Simulation summary

| Compound | Symmetry | System | Functional | Remark | Result |
|---|---|---|---|---|---|
| methylated amorphous SiO2 with 2.8 Si-CH3/nm² and 1.4 OH/nm² (model of SiOCH) | - | reaction O-H* + Ru(tmm)(CO)3 → O-Ru(CO)3(tmm·H)* (Ru(tmm)(CO)3 = tricarbonyl(trimethylenemethane)ruthenium) at a full inhibitor layer of octylphosphonic acid (bound by OctPO3H2 + OH* → PC8H18O3* + H2O; 0.7 per nm²), cell footprint 1.45 nm², gas pressure set to 10 Pa | transition-state theory on ωB97M-V//r2SCAN+rVV10 | not checked against measurements; one patch of a glass that a learned potential made; the slab may have a lower form; with estimated vibrations | log10(k/s⁻¹) from the adsorbed state at 250 °C -12.5 |
| O2 adsorbate on Al-terminated γ-TiAl (110) | - | - | r2SCAN+rVV10//rev-vdW-DF2 | the same calculation in rev-vdW-DF2 missed its lab check on binding energies; a stray imaginary mode, so a lower structure may lie near; some starts fell apart, so it may be short-lived; the slab's lower magnetic state isn't used | harmonic Gibbs free energy of adsorption at 10 Pa and 200 °C -0.60 eV; harmonic Gibbs free energy of adsorption at 10 Pa and 300 °C -0.37 eV; harmonic Gibbs free energy of adsorption at 10 Pa and 400 °C -0.15 eV |
| O vacancy near the interface of SiO2 on both polar faces of 4H-SiC | - | 0.9 Å into the amorphous SiO2 from interface 1, the Si face, (0001), of 4H-SiC against SiO2, total charge 0, reaction: Si-Si + H2O → Si-OH + H-Si | HSE06 + transition-state theory with a kT/h prefactor | one path at one site in one model; the bonds that change differ from those named; an end point may not be fully relaxed; more than one step, with one saddle converged; not checked against measurements | decadic logarithm of the forward rate constant in 1/s, corrected for zero-point energy, at 125 °C -11.3; decadic logarithm of the forward rate constant in 1/s, corrected for zero-point energy, at 400 °C -1.2; log10 of the ZPE-corrected reverse rate constant in s⁻¹ at 125 °C -15.5; log10 of the ZPE-corrected reverse rate constant in s⁻¹ at 400 °C -3.7 |
| AsGa | - | Ru-for-Ga substitution, spin magnetic moments of 0 and 1 μB in charge states +1 and 0, respectively | HSE06 hybrid DFT | such values missed their lab check | Franck–Condon shift dFC in charge state +1, from the geometry of charge state 0 0.17 eV; S (q = +1, from the q = 0 geometry) 12; ħω_eff, charge state q = +1, along the +1/0 configuration coordinate 13 meV; Franck–Condon shift dFC in charge state 0, from the geometry of charge state +1 0.17 eV; S (q = 0, from the q = +1 geometry) 12; ħω_eff, charge state q = 0, along the +1/0 configuration coordinate 14 meV |
| amorphous InGaZnO4 of low density (5.24 g/cm³) | - | In atom (bonded to 6 O; to 5 O without the defect; 3.34 Å from the defect) at an O vacancy (charge +2; the missing O was bonded to 2 In and 2 Zn; nearest metals Zn at 2.3 Å, In at 2.5 Å, Zn at 3.1 Å, Ga at 3.3 Å and In at 3.3 Å) | r2SCAN meta-GGA | such values missed their lab check, which had only other elements; a learned potential made the glass | QCC C_Q for In-115 309 MHz; EFG asymmetry parameter η 0.71 |
| Au5Sr | P6/mmm, no. 191 | - | RPBE + Boltzmann transport | the same calculation in r2SCAN missed its lab check | ρph along the a axis at 295 K 22.9 uOhm cm; ρph along the c axis at 295 K 9.33 uOhm cm; orientationally averaged phonon-limited resistivity at 295 K 15.4 uOhm cm |
| HfO2(-111) in the monoclinic phase, hydroxylated, with 2.3 atop and 2.3 bridge-site OH per nm² and 4.6 OH per nm² exchanged for Br | - | reaction OH(surface) + 1/2 Br2(g) → Br(surface) + 1/2 O2(g) + 1/2 H2(g), 1.31 nm² slab cell | HSE06//r2SCAN+rVV10 | not checked against measurements | average reaction energy from zero to this coverage 1.82 eV |
| sulfur–copper neutral-atom pair in isolation | - | lowest state found, head-on (180° c.m. scattering), c.m. energies | scalar-relativistic CCSD(T) | not checked against measurements; less sure, as one determinant describes the pair poorly | apsis of the collision at 3000 eV 0.3219 Å |
| Sb atom adsorbed on the surface of a freestanding 1T-HfSe2 monolayer | - | - | dielectric-dependent range-separated hybrid r2SCAN | - | stable charge state at midgap Fermi level 1 e; upper limit of the stable charge-state range 2 e; most negative stable charge state -1 e |
| transition state for the gas-phase ligand-exchange reaction SiF4 + Al(CH3)3 → SiF3CH3 + Al(CH3)2F | - | singlet pathway | ωB97X-D3(BJ) | - | length of the breaking Si–F bond 1.66 Å; Mayer bond order (MBO) of the Si–F bond being broken 0.85; length of the breaking Al–C bond 2.02 Å; Mayer bond order (MBO) of the Al–C bond being broken 0.78; d(Si–C) of the forming bond 2.43 Å; Mayer bond order (MBO) of the Si–C bond being formed 0.41 |
| amorphous In-Ga-Zn oxide (In:Ga:Zn = 10:1:1) | - | O atom (of a hydroxyl; neighbours In at 2.08 Å (which has 5 O), In at 2.20 Å (6 O), In at 2.58 Å (7 O); H at 0.990 Å; 0.99 Å from the defect) at interstitial H (charge -1; as a hydroxyl; nearest metals In at 2.6 Å, In at 2.7 Å, In at 2.7 Å, In at 2.8 Å and In at 2.9 Å) | LAK on r2SCAN geometries | such values missed their lab check; a learned potential made the glass; it may ionize in a larger cell; metals trap two of the electrons, and in HSE06 such forms are almost never as stable as charge +1 | ¹⁷O C_Q -5.07 MHz; EFG asymmetry parameter η 0.61 |
| H interstitial near the amorphous ZrO2/amorphous SiO2 interface | - | 4.6 Å from interface 1 in a-ZrO2, bonded to 1 O for q = +1 and to 3 Zr for q = -1 | HSE06 hybrid DFT | one site in one model; the H stays a proton, with its electrons on the stack's own atoms | net spin polarization N↑ − N↓ in charge state 0 1 Bohr magnetons; shortest bond distance from the H atom, to a neighbouring O, charge state 0 0.962 Å; IAO-based partial atomic charge on H at total charge 0 0.40 e; Hirshfeld spin population of the most spin-polarized atom, Zr, charge state 0 0.38 Bohr magnetons |
| unsupported (0001) nanosheet of 2 cation layers taken from the wurtzite polymorph of AlN (P6_3mc) | - | 2×2 slab model with a 33 Å² cross section, F⁻/H⁺ added to the positive/negative side, 3 per side | r2SCAN+rVV10 | not checked against measurements | polar displacement at the film centre normalised to bulk, projected on the bulk polarisation direction 103 %; absolute in-plane polar displacement of the cations with respect to the anions at mid-film 0.011 Å; polar displacement Δz (cation minus anion) in the central layers of the slab, toward the positive surface 0.603 Å |
| unimolecular decomposition of B(O)H(g) to BO(g) and H(g) | - | - | B2GP-PLYP-D3(BJ)//ωB97X-D3(BJ) | not checked against measurements | BDE at 0 K 4.72 eV |
| rutile TiO2 with 1 Al for Ti and 1 F for O in 8 formula units | - | lowest arrangement found, (110) film clamped to the lattice of SnO2, space group P1 | DFT (PBEsol) | not checked against measurements | lowest zone-centre optical mode frequency (24-atom cell, LO–TO splitting neglected) 69 1/cm; maximum optical phonon frequency at Γ (24-atom cell, LO–TO splitting neglected) 806 1/cm |
| clean W(110) compared with amorphous SiO2 with an OH density of 4.1 nm⁻² | - | initial uptake of HfCl4 after the inhibitor 1,2,4-triazole (100 Pa; a layer with a one-molecule gap in each cell wherever it stays), precursor pressure of 10 Pa | transition-state theory on rev-vdW-DF2//r2SCAN+rVV10 (no better than guessing on published processes) | this method missed its lab check on sticking probabilities; first steps on ideal surfaces, not a film's selectivity; one patch of a glass that a learned potential made; the slab has a lower form; this approach missed its lab check on selectivity; uptake on W(110) may be too high | log10 of the ratio of the uptake rate on W(110) to that on SiO2 at 150 °C 0.1; log10 of the ratio of the uptake rate on W(110) to that on SiO2 at 250 °C 0.4; log10 of the ratio of the uptake rate on W(110) to that on SiO2 at 350 °C 1.0 |
| reaction cyclo[CH2CH2CHCHCH]* → CpH* + H* on Ni/Si-terminated NiSi(010) (axes b < a < c) | - | - | optB88-vdW//rev-vdW-DF2 | not checked against measurements | ΔEr (each adsorbed species calculated separately) -0.32 eV |
| AlAs | - | Be-for-Al substitution | DD-RSH-CAM + a hydrogenic model with r2SCAN's band mass | this method missed its lab check | (0/-) charge transition level above the VBM 0.10 eV; (0/-) charge transition level below the CBM 2.14 eV |
| NTi2 | P42/mnm, no. 136 | Li diffusion by exchange with a vacancy, on the Ti sublattice, in a pair with one Ti vacancy | optB86b-vdW on r2SCAN geometries | the same calculation in r2SCAN missed its lab check | activation energy of diffusion at a fixed vacancy concentration 1.95 eV |
| pseudomorphic Rh on bare TiN(100) | - | - | r2SCAN+rVV10 | this method missed its lab check on wetting | wetting energy per atom for monolayer 1 (relative to unstrained bulk metal, negative if wetting is favorable) 1.06 eV; formation energy per atom of monolayer 2 relative to the unstrained bulk metal 0.21 eV; formation energy per atom of monolayer 3 relative to the unstrained bulk metal 0.22 eV; change in surface energy on adding the first monolayer, relative to the bulk metal 1.91 J m⁻²; Eb per atom at 1 ML vs. free atoms (positive = bound) 4.72 eV |
| interstitial H at the Σ9(221)[1-10] STGB in CsCl-type NiAl | - | 1.35 solute atoms/nm² | r2SCAN meta-GGA | a lower structure may exist | nearest-neighbor H-Ni distance (shortest) 1.60 Å; expansion normal to the boundary relative to the clean boundary 0.03 Å |
| chlorine-containing Σ = 5 (001) twist boundary in face-centred cubic Cu | - | 1.56 solute atoms/nm² | DFT (PBEsol) | the same calculation in r2SCAN missed its lab check | solute segregation energy from its most stable site in bulk Cu to the most favourable segregation site (negative for exothermic segregation) -0.80 eV |
| otherwise H-covered Si(110) | - | reaction GeH3C4H9(g) → GeH2C4H9* + H* (dissociative adsorption) at two bonded surface atoms (bare Si and bare Si), 1.25 nm² cell | RPBE//r2SCAN+rVV10 | not checked against measurements | binding energy before reaction (negative if bound) 0.20 eV; energy change from the separated reactants to the product, at the best site located -1.64 eV |
| single NO molecule on a free-standing nanoporous h-BN monolayer (one N and its three nearest neighbours removed, 6 pore-edge atoms substituted by O) | - | in its physisorption well on the way in | r2SCAN+rVV10 | - | distance between the center of mass and the sheet midplane 2.24 Å; lateral center-of-mass offset from the defect center 0.19 Å; angle between the line from the molecule's N to its O and the normal that points away from the sheet 99 degrees; net Bader charge on the molecule -0.01 e; distance between the closest pair of molecule N and sheet O atoms 2.97 Å; shortest distance from the molecule's O to the sheet's O 3.14 Å |
| Al | Fm-3m, no. 225 | Ti_Al–F_Al pair (with F off-center), 3.61 Å pair in a 108-site cell, parent sites 4.88 Å apart, 2 host atoms common to both first shells, F–Al coordination number 3 | r2SCAN meta-GGA | this method missed its lab check on indium's pairs in Cu and Ag; may include binding to the vacancy beside F; the interaction reaches far, so further shells and periodic images may matter; may not be converged with the k-mesh | binding energy Eb (positive values indicate an attractive interaction) 0.046 eV |
| MgSr | Pm-3m, no. 221 | - | r2SCAN + Boltzmann transport with electron-phonon scattering | this method missed its lab check on Hall coefficients for a constant mean free path | ordinary RH (295 K, B → 0) 1.85 ×10⁻¹⁰ m³/C; 295 K carrier Hall mobility (phonon scattering only) 10 cm² V⁻¹ s⁻¹ |
| amorphous Al2O3 surface at a coverage of 7.2 F atoms per nm² | - | surface O atom (bonded to Al, and to W of the adsorbate; level with the adsorbate-free surface's top heavy atom) beside intact adsorbed WF6, adsorbed at a surface density of 0.90 × 10¹⁴ per cm² | r2SCAN on r2SCAN+rVV10 geometries | one small patch, and a learned potential made the glass; the surface is metastable, as it has a lower form; a bond of the surface opens | ground-state Bader charge of O -1.15 e |
| rutile TiO2 with 1 Ge for Ti in 8 formula units | - | (110) film clamped to the lattice of SnO2, space group P1 | DFT-LDA | not checked against measurements; for one orientation of the dopants | energy of the strained cell relative to the stress-free cell 364.8 meV per formula unit; average in-plane stress (tensile positive) 20.3 GPa; in-plane film strain due to the basal lattice mismatch (positive if tensile) 4.23 %; strain applied to the film plane via the c lattice parameter (tension positive) 9.47 % |
| gas-phase reaction Ru(C2H5)Cp(CO) + HOSiH2OSiH2OH → RuH(OSiH2OSiH2OH)(C2H5)Cp(CO) | - | second reactant: a molecular model of a pair of neighbouring silanols; surface modeled: silica | ωB97X-D3(BJ) | - | first reactant's Hirshfeld charge on ruthenium 0.29 e; separation between the H and O atoms of the second reactant's reacting bond 0.97 Å; Mayer bond order of the reacting H-O bond in the second reactant 0.93 |
| the gas-phase reaction CH3NH2 → CH2NH + H2 | - | - | ωB97M-V//PBE0-D3(BJ) | not checked against measurements | reaction enthalpy ΔrH at T = 298 K 115.7 kJ/mol |
| bilayer of α-In2Se3 (fourfold side up) on α-In2Se3 (fourfold side down) with its upper layer shifted 1/6 of the cell's long diagonal from AbBcA AbCcA stacking | - | sites lettered from the bottom, anions in capitals, AbBcA BcAaB is at 1/3 | r2SCAN+rVV10 | not checked against measurements | energy relative to AbBcA BcAaB stacking 59.12 meV per unit cell; vertical separation between the closest atomic planes of neighboring layers 3.385 Å |
| H-elimination step cyclo[C(CHCH2)CHCHCHCH]* → cyclo[C(CHCH)CHCHCHCH]* + H* on an Ru(0001) slab | - | - | rev-vdW-DF2 | this method missed its lab check | forward barrier Ea,fwd, referenced to the adsorbed reactant 0.42 eV |